First-principles data

Formula	Symmetry	System	Method	Result
InHg2RbTe4	I222	-	HSE	theoretical largest E_g near the Fermi energy 2.021 eV; theoretical HOMO-LUMO energy gap ΔE_HL 2.021 eV
TaCsP2O8	C2/m	F_O (site 2 of 3), 1 in 24	HISS	theoretical largest E_g near the Fermi energy 5.070 eV; theoretical HOMO-LUMO energy gap ΔE_HL 0.234 eV; net μ_spin per cell 1 μB; maximum spin magnetic moment on a single atom 0.241 μB
double perovskite Sr2AlTaO6	Fm-3m	Hf substituting for Sr, 1 in 8	r²SCANh	theoretical largest E_g near the Fermi energy 3.417 eV; theoretical HOMO-LUMO energy gap ΔE_HL 1.565 eV
MoCu2Te4	I-4	-	mBEEF	theoretical largest E_g near the Fermi energy 0.482 eV; theoretical HOMO-LUMO energy gap ΔE_HL 0.482 eV